r2SCAN molecular dynamics predicts that the recoil ejection of HfCl from the surface of Cl-covered monoclinic HfO₂(1̄11) with 2.3 terminal (on-top) and 6.9 bridging Cl per nm² (kick along the outward normal to the group HfCl as a whole with ligands that it shared with its neighbours, which has 4 Hf-O, 2 Hf-Cl and 2 Cl-Hf bonds to the surface and whose Hf lies 2.16 Å below the highest atom, 1.31 nm² cell at 0 K) (remark: not checked against measurements) has an outward kinetic energy left to the HfCl2O once it has escaped (estimated after a recoil of 24.13 eV) of 2.04 eV, an outward kinetic energy left to the HfCl2O once it has escaped (estimated after a recoil of 25.46 eV) of 2.26 eV and an outward kinetic energy left to the HfCl2O once it has escaped (estimated after a recoil of 26.86 eV) of 0.97 eV.